Computed values

Crystal & Symmetry & System & Functional & Isotropic ¹³C hyperfine coupling a [MHz] & Axial ¹³C hyperfine coupling b (A∥ = a + 2b) [MHz] & Net spin on the atom (in its Voronoi cell) [electrons] & Net s spin on the atom (in its PAW sphere) [electrons] & Net p spin on the atom (in its PAW sphere) [electrons] \\
\hline
4H-SiC & P63mc & vacancy of C next to a vacancy of C, 4H polytype, charge +1, spin 1/2, on the hexagonal site of C and the quasi-cubic site of C, about Cs symmetry, nucleus: C with 4 Si at 1.87 to 1.90 Å, 1.88 Å from the atom with the most spin, mean of 2 alike & HSE06 & 6.49 & 1.93 & 0.018 & 0.001 & 0.008 \\